Within r2SCAN+rVV10, the Sc (0001)/anti-rutile-type Ti2N (111) interface is found to have an interface separation energy of 3.02 J m⁻², a W_adh (upper limit 2 × metal surface energy) of 3.00 J m⁻², a wetting angle of 0 degrees and an interfacial spacing d of 2.20 Å.

B1 ErAs (100) deposited on face-centered cubic Al (100) was studied in r2SCAN+rVV10, where its work of separation per unit area equals 1.16 J m⁻², its shortest interatomic distance across the interface equals 2.55 Å and its interfacial contact potential equals -0.202 eV.